An O atom (in C3H8AlO2; bonded to C and Al; accepting an H bond from O) of the adsorbed product of the step O-AlMe(OiPr)* + H2O → O-Al(OH)(OiPr)* + CH4 (earlier: AlMe2(OiPr) monomer binds at O-H and loses Me as CH4) on Ta₂O₅ (amorphous, 4.7 surface OH per nm²) (surface coverage 0.79 nm⁻²) was studied in r2SCAN ΔSCF on r2SCAN+rVV10 geometries (remark: not checked against measurements; one small patch, and a learned potential made the glass; the surface is metastable, as it has a lower form; the product may have lower forms), where its core-level O 1s binding-energy shift (relative to O bonded to C and Al in gaseous AlMe2(OiPr)) equals -1.08 eV, its initial-state part of the O 1s shift (relative to O bonded to C and Al in gaseous AlMe2(OiPr)) equals -0.16 eV and its final-state (screening) part of the O 1s shift (relative to O bonded to C and Al in gaseous AlMe2(OiPr)) equals -0.92 eV.
Within r2SCAN ΔSCF on HSE06 geometries, an O atom (bonded to 1 Zn at 2.03 Å and 2 In at 2.09 to 2.10 Å; 2.6 Å from the defect's centre; 3.1 Å into the amorphous InGaZnO4 from the interface) at a Ga vacancy with added H (charge 0; 1.3 Å into the amorphous InGaZnO4 from the interface) in a stack of amorphous SiO2 on amorphous InGaZnO4 (model 2) (remark: atoms' shifts narrowly missed their lab check; one small model of the interface; includes a wider rearrangement of the stack; atoms move off their sites) is found to have a core-level O 1s binding-energy shift (relative to the mean line inside the amorphous InGaZnO4 without the defect) of -0.67 eV.
An O atom (bonded to 2 Si at 1.60 to 1.64 Å with an angle of 156°; 2.4 Å from the defect's centre; 1.5 Å into the amorphous SiO2 from the interface at the N face (000-1) of GaN) at interstitial H (charge +1; 0.1 Å into the amorphous SiO2 from the interface at the N face (000-1) of GaN) in a stack of SiO2 on the polar faces of GaN was studied in HSE06 ΔSCF (remark: atoms' shifts narrowly missed their lab check; one small model of the interface), where its core-level O 1s binding-energy shift (relative to the same atom without the defect) equals 1.34 eV.
An O atom (neighbours In at 2.14 Å (which has 6 O), In at 2.20 Å (6 O), In at 2.20 Å (5 O), In at 2.24 Å (6 O)) in amorphous In-Ga-Zn-O (In:Ga:Zn = 3:1:1) (non-defective cell, melt-quench realization 6) was studied in HSE06 ΔSCF on r2SCAN geometries (remark: not checked against measurements; a learned potential made the glass), where its core-level O 1s binding-energy shift (relative to its element's mean in the defect-free film) equals 0.28 eV.
Within r2SCAN ΔSCF, an O atom (of a hydroxyl; neighbours Zn at 1.96 Å (which has 4 O), In at 2.12 Å (6 O); H at 0.990 Å; 0.99 Å from the defect) at interstitial H (charge -1; as a hydroxyl; nearest metals In at 2.5 Å, Zn at 2.5 Å, In at 2.6 Å, In at 2.7 Å and In at 3.0 Å) in amorphous In-Zn oxide (In:Zn = 2:1) (remark: a learned potential made the glass; it may ionize in a larger cell; metals trap two of the electrons, and in HSE06 such forms are almost never as stable as charge +1; without the cell's charged background, about 0.2 eV higher per unit of positive charge) is found to have a core-level O 1s binding-energy shift (relative to its element's mean in the defect-free film) of 0.45 eV.
An O atom (neighbours Ga at 1.82 Å (which has 4 O), Zn at 2.01 Å (3 O), Zn at 2.07 Å (4 O), Ga at 2.10 Å (5 O); 2.61 Å from the defect) at an O vacancy with one H 2.2 Å away (charge -1; as H on metal; the missing O was bonded to 1 Ga and 3 Zn; the metals nearest to the vacant site are Zn at 1.5 Å, Zn at 1.9 Å, Zn at 2.1 Å, Ga at 2.3 Å and Ga at 3.4 Å) in a-Ga-Zn-O (cation ratio Ga:Zn = 1:1) was studied in HSE06 ΔSCF on r2SCAN geometries (remark: not checked against measurements; a learned potential made the glass; the structure isn't a minimum in HSE06; metals trap two of the electrons; without the cell's charged background, about 0.2 eV higher per unit of positive charge), where its core-level O 1s binding-energy shift (relative to its element's mean in the defect-free film) equals -0.61 eV.
An O atom (bonded to 3 Al at 1.73 to 1.90 Å; 4.3 Å from the defect's centre; 2.1 Å into the amorphous Al2O3 from the interface) at an O vacancy with 2 N in place of 2 O beside it (charge 0; 0.6 Å into the amorphous InGaZnO4 from the interface) in a stack of amorphous Al2O3 on amorphous InGaZnO4 was studied in PBEsol ΔSCF on HSE06 geometries (remark: atoms' shifts narrowly missed their lab check; one small model of the interface; includes a wider rearrangement of the stack), where its core-level O 1s binding-energy shift (relative to the mean line inside the amorphous Al2O3 without the defect) equals -0.65 eV, its initial-state part of the O 1s shift (relative to the mean line inside the amorphous Al2O3 without the defect) equals -0.73 eV and its final-state (screening) part of the O 1s shift (relative to the mean line inside the amorphous Al2O3 without the defect) equals 0.08 eV.
Within HSE06 ΔSCF on r2SCAN+rVV10 geometries, an O atom (bonded to C, and to 2 Cu of the surface) of intact adsorbed Mo(CO)6 on clean Cu₂O(111) surface (surface coverage 0.81 nm⁻²) (remark: not checked against measurements; another termination may be more stable; the surface is metastable, as it has a lower form; partly dissociated, with a bond stretched by over 18%; includes a rearrangement of the slab; a bond of the surface opens; less sure, as electrons probably drifted into a level that the hole pulls down) is found to have a core-level O 1s binding-energy shift (relative to O bonded to C in gaseous hexacarbonylmolybdenum) of -3.23 eV.